HSE predicts that monoclinic InRuF₆ (#12) has a calculated layer band gap of 2.88 eV.

HSE gives monoclinic PdSb₂S₄ (#14) a calculated layer band gap of 2.50 eV.

r2SCAN+rVV10 predicts that monoclinic CdPuO₂(TeO₃)₂ (#12) has a calculated layer band gap of 1.62 eV, a calculated layer least direct gap within one spin of 1.80 eV and a calculated layer band gap with spin-orbit coupling of 1.17 eV.

r2SCAN+rVV10 predicts that orthorhombic PuOCl₂ (#71) has a calculated layer band gap of 0.72 eV, a calculated layer least direct gap within one spin of 1.22 eV and a calculated layer band gap with spin-orbit coupling of 0.61 eV.

HSE gives Y2CdCl8 (C2/m) a calculated layer band gap of 5.14 eV.

r2SCAN+U+rVV10 predicts that trigonal Ga₂TiF₆ (#164) has a calculated layer band gap of 2.55 eV.

HSE gives orthorhombic LiZnCl₃ (#36) a calculated layer band gap of 6.27 eV.

HSE gives trigonal NiFe₂Br₆Cl₂ (#147) a calculated layer band gap of 2.67 eV.

HSE predicts that rhombohedral PbMg₃Br₈ (#166) has a calculated layer band gap of 4.29 eV.

r2SCAN+rVV10 predicts that monoclinic MgGa₂Br₄ (#12) has a calculated layer band gap of 2.89 eV and a calculated layer least direct gap of 2.92 eV.

HSE gives trigonal Bi₂Sn₅S₈ (#164) a calculated layer band gap of 0.25 eV.

HSE predicts that monoclinic HfSeS (#12) has a calculated layer band gap of 1.40 eV.